Computed values

Q: What does HSE06 give for a neutral missing Ba atom in Ba2CrNbO6 (Fm-3m) (40-atom supercell, referenced to the pure elements) (remark: not the ground state; doubtful: it includes the strain energy of another functional's geometry)?
A: The defect formation enthalpy ΔH_f is 9.7 eV.

Task: estimate the HSE06 result for a neutral missing Mn atom in Mn2ZnC (P63/mmc) (32-atom supercell, referenced to the pure elements) (remark: doubtful: it includes the strain energy of another functional's geometry).
Answer: defect formation enthalpy ΔH_f 2.2 eV

Task: estimate the PET-OMAD-S (machine-learned potential) result for a neutral Ga vacancy (site 2 of 4) in Ga6AsSb5 (R3) (24-atom cell, from the pure elements).
Answer: defect formation enthalpy ΔH_f 1.9 eV

Q: What does PET-OMat-S (machine-learned potential) give for a neutral missing Sn atom in MnSnSe4 (C2/m) (36-atom supercell, referenced to the pure elements) (remark: doubtful: it includes the strain energy of another functional's geometry)?
A: The defect formation enthalpy ΔH_f is 3.0 eV.

Q: What does r2SCAN+D4 give for a neutral missing Se atom (site 2 of 3) in Mg2Zn4Se3Te3 (Cm) (36-atom supercell, referenced to the pure elements)?
A: The defect formation enthalpy ΔH_f is 4.0 eV.

Q: What does PBEsol give for a neutral Sc antisite on the In site (site 1 of 2) in ScIn2CrS6 (R3) (40-atom supercell, referenced to the pure elements)?
A: The defect formation enthalpy ΔH_f is -3.3 eV.

Q: What does PBEsol give for a neutral missing Cs atom in CsCuCdSe2 (C2/m) (30-atom supercell, referenced to the pure elements)?
A: The defect formation enthalpy ΔH_f is 2.9 eV.

Q: What does r2SCAN-L give for a neutral Ta-on-Ti antisite in TiAlTa2C4 (P2/m) (32-atom cell, from the pure elements) (remark: doubtful: it includes the strain energy of another functional's geometry)?
A: The defect formation enthalpy ΔH_f is 0.7 eV.

Q: What does HSE06 give for neutral F in an interstitial position in SrCu2B2O6 (I4/mcm) (44-atom supercell, referenced to the pure elements) (remark: not the ground state; doubtful: it includes the strain energy of another functional's geometry)?
A: The defect formation enthalpy ΔH_f is -0.7 eV.

Task: estimate the r2SCAN result for a neutral Hf antisite on the Ga site in Hf2GaC (R3m) (28-atom supercell, referenced to the pure elements).
Answer: defect formation enthalpy ΔH_f 2.0 eV

Task: estimate the r2SCAN+SOC result for a neutral Sn vacancy in SnGe3Te4 (Pm) (32-atom cell, from the pure elements) (remark: doubtful: it includes the strain energy of another functional's geometry).
Answer: defect formation enthalpy ΔH_f 0.4 eV

Task: estimate the r2SCAN+SOC result for a neutral Al-on-Rh antisite in RhPdCuAl (F-43m) (32-atom cell, from the pure elements).
Answer: defect formation enthalpy ΔH_f 1.0 eV

Q: What does r2SCAN+rVV10 give for a neutral missing Bi atom in BaMgBiH (P3m1) (32-atom supercell, referenced to the pure elements)?
A: The defect formation enthalpy ΔH_f is 3.3 eV.

Task: estimate the HSE06 result for a neutral missing Pt atom in BaRhPt2Ga4 (R-3m) (32-atom supercell, referenced to the pure elements) (remark: doubtful: it includes the strain energy of another functional's geometry).
Answer: defect formation enthalpy ΔH_f 2.1 eV

Task: estimate the PBEsol result for a neutral Ga vacancy (13-fold site) in BaRhPd2Ga4 (R-3m) (32-atom cell, from the pure elements).
Answer: defect formation enthalpy ΔH_f 1.6 eV

Q: What does PET-OMat-S+D3(BJ) (machine-learned potential) give for a neutral Ga antisite on the Li site (site 2 of 2) in Li3AlGa2O6 (C2/m) (36-atom supercell, referenced to the pure elements)?
A: The defect formation enthalpy ΔH_f is 5.7 eV.

Task: estimate the PBEsol result for a neutral missing O atom (site 1 of 6) in ordered Mg0.5Zn0.5O (Cm) (36-atom supercell, referenced to the pure elements).
Answer: defect formation enthalpy ΔH_f 5.4 eV

Task: estimate the PBEsol result for a neutral missing Pt atom (site 3 of 3) in Pt5Sn (C2/m) (platinum-rich, 36 atoms/cell).
Answer: defect formation enthalpy ΔH_f 0.6 eV

Q: What does vdW-DF2 give for a neutral missing Pd atom in PdBiS (P213) (24-atom supercell, referenced to the pure elements) (remark: doubtful: it includes the strain energy of another functional's geometry)?
A: The defect formation enthalpy ΔH_f is 0.1 eV.

Q: What does r2SCAN give for a neutral O interstitial in Cs3IrF6 (C2/m) (30-atom cell, from the pure elements)?
A: The defect formation enthalpy ΔH_f is -0.6 eV.

Task: estimate the MACE-MPA-0 (machine-learned potential) result for neutral N in an interstitial position in TiPd8 (I4/mmm) (palladium-rich, 27 atoms/cell).
Answer: defect formation enthalpy ΔH_f 0.6 eV

Q: What does rVV10 give for a neutral W vacancy (site 1 of 2) in TaNbW2Se8 (P3m1) (36-atom cell, from the pure elements)?
A: The defect formation enthalpy ΔH_f is 4.1 eV.

Q: What does PET-OMat-S (machine-learned potential) give for a neutral S antisite on the Te site (next to 2 Mo and 1 W) in a sheet of WMoS2Te2 (36-atom supercell, referenced to the pure elements)?
A: The defect formation enthalpy ΔH_f is -1.3 eV.

Task: estimate the r2SCAN+rVV10 result for a neutral In vacancy (5-fold site) in In2Ga2S3Se3 (Cm) (30-atom cell, from the pure elements) (remark: doubtful: it includes the strain energy of another functional's geometry).
Answer: defect formation enthalpy ΔH_f 3.1 eV